crystal  system  functional  remark  log10(θ) at adsorption-desorption equilibrium for the intact molecule, 250 °C, reactions ignored
Ru(0001) (clean surface)  tricarbonyl(2,3-dimethylbutadiene)ruthenium adsorbed, surface cell area 1.01 nm², p = 10 Pa  transition-state theory on optB88-vdW//r2SCAN+rVV10  not checked against measurements  0.0
a-SiO2 (4.1 OH/nm²)  pentakis(dimethylamido)tantalum adsorbed on a full inhibitor layer of (dimethylamino)trimethylsilane (bound by SiMe3(NMe2) + H* → SiC3H9* + C2H7N; 2.8 per nm²), surface cell area 1.45 nm², p = 10 Pa  transition-state theory on optB88-vdW//r2SCAN+rVV10  not checked against measurements; one patch of a glass that a learned potential made; the slab has a lower form; with estimated vibrations  -7.6
a-Si3N4 slab terminated by NH2 (4.3 nm⁻²) and NH (4.3 nm⁻²)  tetrakis(dimethylamido)hafnium adsorbed on a full inhibitor layer of 2,2,6,6-tetramethyl-3,5-heptanedione (enol) (bound by Hthd + NH2* → C11H19O2* + NH3; 1.7 per nm²), surface cell area 1.16 nm², p = 10 Pa  transition-state theory on rev-vdW-DF2//r2SCAN+rVV10  not checked against measurements; one patch of a glass that a learned potential made; the slab has a lower form; with estimated vibrations  -10.4
W(110) (clean surface)  tricarbonyl(trimethylenemethane)ruthenium adsorbed on a full inhibitor layer of butylphosphonic acid (bound by BuPO3H2 → PC4H10O3* + ½ H2; 5.4 per nm²), surface cell area 1.48 nm², p = 10 Pa  transition-state theory on r2SCAN+rVV10  not checked against measurements; with estimated vibrations  -9.8
hydroxylated monoclinic HfO2(-111) slab with a terminal OH density of 2.3 nm⁻² and a bridging OH density of 2.3 nm⁻²  tetrakis(dimethylamido)hafnium adsorbed, surface cell area 1.31 nm², p = 10 Pa  transition-state theory on ωB97M-V//r2SCAN+rVV10  not checked against measurements  0.0